When a-HfO2 covered by largely disordered Ba3Ru is calculated with r2SCAN (remark: a learned potential made the glass; this method failed its lab check), the Φm,eff is 3.253 eV. We ran r2SCAN on a-ZrO2 covered by largely disordered AlZn, with 7 interfacial O atoms per nm² (remark: a learned potential made the glass; this method failed its lab check) and found that its Φm,eff is 3.642 eV. We ran r2SCAN on a-HfO2 covered by crystalline MoNb, with 7 interfacial O atoms per nm² (remark: a learned potential made the glass; this method failed its lab check) and found that its Φm,eff is 4.244 eV. When a-Al2O3 covered by largely disordered Ca is calculated with r2SCAN (remark: a learned potential made the glass; this method failed its lab check), the Φm,eff is 3.105 eV. When a-HfSiO4 covered by CrTi is calculated with r2SCAN (remark: a learned potential made the glass; this method failed a lab check: effective work function on HfO₂), the Φm,eff is 4.126 eV. When a-HfSiO4 covered by IrZn is calculated with r2SCAN (remark: a learned potential made the glass; this method failed a lab check: effective work function on HfO₂), the Φm,eff is 4.258 eV. We ran r2SCAN on a-HfO2 covered by crystalline Nb3VC4, with 2 interfacial O atoms per nm² (remark: a learned potential made the glass; this method failed its lab check) and found that its Φm,eff is 5.085 eV. When crystalline Ti3YN4 on amorphous HfO2 with 7 O/nm² between them is calculated with r2SCAN (remark: a learned potential made the glass; this method failed its lab check), the Φm,eff is 5.231 eV. When a-Al2O3 covered by crystalline Zr3ScN4, with 7 interfacial O atoms per nm² is calculated with r2SCAN (remark: a learned potential made the glass; this method failed its lab check), the Φm,eff is 5.220 eV. When a-Al2O3 covered by largely disordered IrPb, with 7 interfacial O atoms per nm² is calculated with r2SCAN (remark: a learned potential made the glass; this method failed its lab check), the Φm,eff is 5.204 eV. When a-HfSiO4 covered by crystalline TiC, with 4.5 interfacial O atoms per nm² is calculated with r2SCAN (remark: a learned potential made the glass; this method failed its lab check), the Φm,eff is 4.170 eV. When a-ZrO2 covered by Ru3Lu is calculated with r2SCAN (remark: a learned potential made the glass; this method failed a lab check: effective work function on HfO₂), the Φm,eff is 4.025 eV.